DFT results

* Ti2NiZn5 (I4/mmm), neutral Ni-on-Ti antisite, 32-atom cell: r2SCAN+rVV10 density of states within about 0.4 eV of the Fermi energy 0.475 states/eV per atom, spin polarisation near the Fermi level 0.21 %, total magnetization of the cell 7.04 μB, highest spin magnetic moment among all atomic sites 0.823 μB
* AuPd₄Nb₅ (P4/mmm, No. 123), (101)-oriented surface, 11.1 Å film: PBEsol surface energy γ 2.46 J/m2